DFT results

[GGA-PBEsol] SnSi₅C₆ (P3m1), germanium atom occupying a silicon lattice site (site 2 of 5), 1-in-20 replacement: cell parameter a = 3.166 Å, cell length c = 15.61 Å, doped-site bond distance d_avg, averaged over the 4 nearest neighbours = 1.975 Å, ΔV_atom/V_atom = 0.568 %